First-principles data

a-Ga-Zn-O (cation ratio Ga:Zn = 5:1), O atom (of a hydroxyl; neighbours Ga at 2.01 Å (which has 4 O), Ga at 2.01 Å (3 O); H at 0.970 Å; 0.97 Å from the defect) at interstitial H (charge -1; as a hydroxyl; nearest metals Ga at 2.4 Å, Ga at 2.5 Å, Ga at 2.6 Å, Ga at 3.1 Å and Ga at 3.2 Å) / LAK ΔSCF on r2SCAN geometries (remark: a learned potential made the glass; metals trap two of the electrons; includes a lasting rearrangement of the glass; without the cell's charged background, about 0.2 eV higher per unit of positive charge) / core-electron binding energy shift ΔCEBE of O 1s from the O mean in the defect-free film 1.51 eV
a-Al2O3 on a-In3GaZn2O8, O atom (bonded to 3 Al at 1.78 to 1.94 Å; 2.2 Å from the defect's centre; 5.3 Å into the amorphous Al2O3 from the other interface) at an O vacancy (charge +2; 5.2 Å into the amorphous Al2O3 from the interface) in a stack / HSE06 ΔSCF (remark: atoms' shifts narrowly missed their lab check; one small model of the interface; includes a wider rearrangement of the stack) / ΔBE (O 1s, same atom, with defect minus without) 1.11 eV
amorphous multicomponent oxide with In, Ga and Zn cations in a mole ratio of 1:4:1, O atom (neighbours Ga at 1.97 Å (which has 4 O), Zn at 2.00 Å (5 O), Ga at 2.04 Å (5 O), In at 2.16 Å (6 O); H at 2.25 Å; 2.25 Å from the defect) at interstitial H (charge -1; as H on metal; nearest metals Ga at 1.6 Å, Ga at 1.8 Å, Zn at 2.8 Å, Ga at 3.1 Å and In at 3.2 Å) / r2SCAN ΔSCF (remark: not checked against measurements; a learned potential made the glass; usually not the lowest form at this charge; without the cell's charged background, about 0.2 eV higher per unit of positive charge) / core-electron binding energy shift ΔCEBE of O 1s from the O mean in the defect-free film -0.35 eV
monoclinic HfO2 (P2_1/c, #14), Zr_Hf-N_i, charge +3, atom: O with 1 N at 1.44 Å and 3 Hf at 2.24 to 2.60 Å, 1.4 Å from the defect / r2SCAN ΔSCF (remark: such values missed their lab check) / O 1s core-level shift relative to the same site in the perfect crystal 2.45 eV / ΔEB(O 1s) relative to the perfect-crystal O site average 2.69 eV / initial-state contribution to the O 1s core-level shift relative to the same site in the perfect crystal 2.40 eV / final-state relaxation contribution to the O 1s BE shift from the perfect-lattice value at the same site 0.05 eV
a-Al2O3 on a-InGaZn4O7, O atom (bonded to 1 H at 0.99 Å, 1 Zn at 1.97 Å and 1 In at 2.16 Å; bonded to the added H; 6.3 Å into the amorphous InGaZn4O7 from the interface) at N on O's site with added H (charge +3; spin moment 1 μB; 5.8 Å into the amorphous InGaZn4O7 from the interface) in a stack / HSE06 ΔSCF (remark: atoms' shifts narrowly missed their lab check; one small model of the interface; the mean of any spin-split line; includes a wider rearrangement of the stack; atoms move off their sites) / O 1s core-electron binding energy shift (ΔCEBE), zeroed at the interior average of the amorphous InGaZn4O7 film without the defect 1.85 eV
clean rutile TiO2(110) surface, O atom (in CH3O; bonded to C, and to Ti of the surface) of the adsorbed product of the step MeOH → OMe* + H* (MeOH dissociates at a bond to H), θ = 0.87 nm⁻² / HSE06 ΔSCF on r2SCAN+rVV10 geometries (remark: not checked against measurements; the product may have lower forms) / O 1s XPS chemical shift referenced to gaseous methanol (O bonded to H and C) -2.07 eV
amorphous In-Ga-Zn oxide (In:Ga:Zn = 2:1:1), O atom (neighbours Ga at 1.85 Å (which has 4 O), Zn at 1.91 Å (4 O), In at 2.23 Å (5 O), In at 2.24 Å (6 O); 3.13 Å from the defect) at an O vacancy (charge +2; the missing O was bonded to 1 In and 2 Ga; nearest metals Ga at 1.7 Å, Ga at 2.2 Å, In at 2.3 Å, Zn at 3.1 Å and In at 3.3 Å) / r2SCAN ΔSCF (remark: not checked against measurements; a learned potential made the glass; includes a lasting rearrangement of the glass; without the cell's charged background, about 0.2 eV higher per unit of positive charge) / core-electron binding energy shift ΔCEBE of O 1s from the O mean in the defect-free film 0.88 eV
a-HfO2 on a-In3GaZn2O8, O atom (bonded to 2 Zn at 1.99 to 2.04 Å, 1 Hf at 2.12 Å and 1 In at 2.22 Å; 2.8 Å from the defect's centre; 1.1 Å into the amorphous In3GaZn2O8 from the interface) at an O vacancy with added NH (charge 0; 0.1 Å into the amorphous In3GaZn2O8 from the interface) in a stack / r2SCAN ΔSCF on HSE06 geometries (remark: atoms' shifts narrowly missed their lab check; one small model of the interface; a lower structure may be missing) / ΔBE (O 1s, same atom, with defect minus without) -0.02 eV